Simulation summary

- InAlMo2O8 (P-3m1), -0.5% biaxial strain in the (0001) plane: PET-OMAD-S (machine-learned potential) cell volume per atom 16.0 Å³/atom
- Sc2CH2 (P-3m1), -0.5% biaxial strain in the (0001) plane: LDA (VWN) DOS near EF (about ±0.2 eV) 0.148 states/eV per atom